{"formula": "orthorhombic ordered Sr₂Mo₀.₅W₀.₅O₄", "sg": "Cmmm", "xc": "MS2", "magnetic moment [μ_B/atom]": 0.1}
{"formula": "monoclinic N₅Nb₃Ti₂", "sg": "C2/m", "xc": "mBEEF", "remark": "doubtful: it includes the strain energy of another functional's geometry", "formation enthalpy [eV per atom]": -1.3}
{"formula": "orthorhombic ScTi₃", "sg": "Cmcm", "xc": "MACE-MPA-0 (machine-learned potential)", "remark": "without LO-TO splitting", "highest optical phonon frequency at Γ [cm⁻¹]": 210}
{"formula": "HfTiGe4", "sg": "C2/m", "case": "(110) surface, 5.9 Å film", "xc": "HSEsol", "computed band gap [eV]": 0.0}